DFT results

HSE06@PBE run on InAlN2 [Pna21], (010) surface, 10.0 Å film finished: calculated Eg^dir = 2.371 eV; vs expt.: Al0.5In0.5N (alloy, wurtzite, P63mc): optical gap 2.56 eV (film, sputtered on sapphire, degenerate n-type 10^20-10^21 cm-3, Burstein-Moss shifted)
PW91 run on CdSe, (110) film, about 9 Å thick, with Te for the outermost Se finished: ionisation energy = 5.17 eV
PET-OMat-S (machine-learned potential) run on β-quartz BeF₂, Ga-for-Be substitution, 1/9 substitution finished: substitutional energy = 4.58 eV
TASK run on NaLiSiH₆ [F4̄3m], neutral vacancy on the H sublattice, supercell size: 36 atoms finished: total spin magnetic moment of the cell = 1 Bohr magnetons, maximum local spin moment = 0.161 Bohr magnetons
PBE run on Si3C2Ge [C2221], (110) surface, 9.1 Å film (remark: doubtful: it includes the strain energy of another functional's geometry) finished: surface energy = 1.16 J m-2
PBEsol run on Al₃V₃N₈ [R3], Ga-for-Al substitution, 1/6 substitution finished: substitutional energy = 1.84 eV
r2SCAN run on ordered Si₂.₅Ge₁.₅C [Cm], As-for-Ge substitution (site 2 of 3), 1/9 substitution finished: lattice constant a = 11.65 Å, b lattice parameter = 3.579 Å, length of lattice vector c = 8.845 Å, average of the 4 shortest interatomic distances from the doping site = 2.353 Å, relative change in mean atomic volume = -0.396 %
r²SCAN+rVV10 run on Cu₃In₂AlO₆ [C2/m] finished: electron band mass = 0.53 m_e